First-principles data

Compound & Space group & Case & Functional & Remark & Result \\
\hline
CdFeTe2 & P-4m2 & +3% biaxial strain in the (001) plane & GGA-PBEsol & doubtful & mean density of states in a window of roughly ±0.4 eV centred on EF 0.733 states/eV per atom \\
Ru3IrO8 & #12 & (001)-plane biaxial strain: +1.5% & GGA-PBE & - & mean density of states in a window of roughly ±0.4 eV centred on EF 0.556 states/eV per atom \\
In3SbBi2 & Pmm2 & - & GGA-PBEsol & doubtful & mean density of states in a window of roughly ±0.4 eV centred on EF 0.289 states/eV per atom \\
Pt3CoSi4 & #11 & (010)-plane biaxial strain: +3% & WC & - & mean density of states in a window of roughly ±0.4 eV centred on EF 0.278 states/eV per atom \\
Fe2GaO4 & #74 & (100)-plane biaxial strain: -0.5% & WC & doubtful & mean density of states in a window of roughly ±0.4 eV centred on EF 0.523 states/eV per atom; spin polarization near the Fermi level 7.26 % \\
WHfSe4 & #31 & - & PBEsol+SOC & - & mean density of states in a window of roughly ±0.4 eV centred on EF 0.519 states/eV per atom \\
HfMo2N3 & #164 & - & WC & - & mean density of states in a window of roughly ±0.4 eV centred on EF 0.374 states/eV per atom \\
iron monoantimonide & #194 & spin-restricted & GGA-PBE & - & mean density of states in a window of roughly ±0.4 eV centred on EF 1.355 states/eV per atom; total energy with respect to the ferromagnetically initialised solution 141.8 meV per Fe atom \\
Ta2NbCo9 & #164 & at 2.5 GPa & r²SCAN & - & mean density of states in a window of roughly ±0.4 eV centred on EF 0.826 states/eV per atom \\
pyrite copper disulfide & - & uniaxially strained by -1% along [111] & GGA-PBEsol & - & mean density of states in a window of roughly ±0.4 eV centred on EF 0.504 states/eV per atom; strain energy 0.668 meV/atom; σ (uniaxial, tension positive) -1.234 GPa \\
ordered Ta0.5Nb0.5MoS4 & #6 & - & r2SCAN+rVV10 & - & mean density of states in a window of roughly ±0.4 eV centred on EF 0.462 states/eV per atom \\
ζ-Fe2N-type ditungsten carbide & - & uniaxially strained by +2.4% along [001] & GGA-PBE & - & mean density of states in a window of roughly ±0.4 eV centred on EF 0.473 states/eV per atom \\
W3ReSe8 & #187 & - & DFT-LDA & - & mean density of states in a window of roughly ±0.4 eV centred on EF 0.256 states/eV per atom; maximum site-projected spin moment 0.000 μ_B \\
V2STe2 & #187 & ferromagnetic order & optB86b-vdW & - & mean density of states in a window of roughly ±0.4 eV centred on EF 0.668 states/eV per atom; spin polarization near the Fermi level -27.45 %; maximum site-projected spin moment 1.045 μ_B \\
Ti2TaC2Si & #186 & - & GGA-PBE & - & mean density of states in a window of roughly ±0.4 eV centred on EF 0.311 states/eV per atom \\
Cd3MnO4 & #221 & uniaxially strained by -1.5% along [001] & GGA-PBE & - & mean density of states in a window of roughly ±0.4 eV centred on EF 0.062 states/eV per atom; maximum site-projected spin moment 4.547 μ_B \\
Hf3W3C5 & #8 & - & GGA-PBE & - & mean density of states in a window of roughly ±0.4 eV centred on EF 0.360 states/eV per atom \\
Co3Pd2 & #139 & spin-restricted & GGA-PBEsol & - & mean density of states in a window of roughly ±0.4 eV centred on EF 2.348 states/eV per atom \\
HfZr3Ti2N6 & Cm & -0.5% biaxial strain in the (001) plane & GGA-PBEsol & - & mean density of states in a window of roughly ±0.4 eV centred on EF 0.371 states/eV per atom; strain energy 0.929 meV/atom; mean in-plane normal stress in the tension-positive convention -2.778 GPa \\
ZrMn4Al8 & I4/mmm & - & vdW-DF-cx & - & mean density of states in a window of roughly ±0.4 eV centred on EF 0.670 states/eV per atom \\
ordered Ti0.5Zr0.5Se1.5Te0.5 & #11 & same cell size and shape as HfZrSe3Te & GGA-PBE & - & mean density of states in a window of roughly ±0.4 eV centred on EF 0.308 states/eV per atom \\
CaCdCo5Zn5 & #156 & - & GGA-PBEsol & - & mean density of states in a window of roughly ±0.4 eV centred on EF 0.912 states/eV per atom; spin polarization near the Fermi level -55.12 %; maximum site-projected spin moment 1.495 μ_B \\
HfVN2 & #123 & ferromagnetic order & SCAN & - & mean density of states in a window of roughly ±0.4 eV centred on EF 0.365 states/eV per atom; spin polarization near the Fermi level 46.74 %; maximum site-projected spin moment 1.869 μ_B \\
W3C & Pnma & - & GGA-PBEsol & - & mean density of states in a window of roughly ±0.4 eV centred on EF 0.437 states/eV per atom \\
ordered Sn1.5Si3.5C & #156 & at 8 GPa & GGA-PBEsol & - & mean density of states in a window of roughly ±0.4 eV centred on EF 0.253 states/eV per atom \\
NbSiC2 & #156 & - & DFT-LDA & - & mean density of states in a window of roughly ±0.4 eV centred on EF 0.246 states/eV per atom \\
Pb6Si5C & #156 & same cell size and shape as Sn6Si5C & r²SCAN & - & mean density of states in a window of roughly ±0.4 eV centred on EF 0.378 states/eV per atom \\
Au2CuSn3 & #194 & - & GGA-PBEsol & - & mean density of states in a window of roughly ±0.4 eV centred on EF 0.340 states/eV per atom \\
Mo3VS8 & #25 & (010)-plane biaxial strain: +0.5% & PBE+D3(BJ) & - & mean density of states in a window of roughly ±0.4 eV centred on EF 0.242 states/eV per atom; strain energy 0.756 meV/atom; mean in-plane normal stress in the tension-positive convention 1.363 GPa \\
Ti3Ta2Nb3C4 & #156 & - & vdW-DF2 & - & mean density of states in a window of roughly ±0.4 eV centred on EF 0.707 states/eV per atom \\
Ti3Ta3C4Si2 & P3m1 & +4.5% biaxial strain in the (10-10) plane, other dimensions held & AM05 & - & mean density of states in a window of roughly ±0.4 eV centred on EF 0.420 states/eV per atom \\
HfNb5N6 & C2/m & -1.2% uniaxial strain along [100] & DFT-LDA & - & mean density of states in a window of roughly ±0.4 eV centred on EF 0.351 states/eV per atom; strain energy 1.817 meV/atom; σ (uniaxial, tension positive) -4.099 GPa \\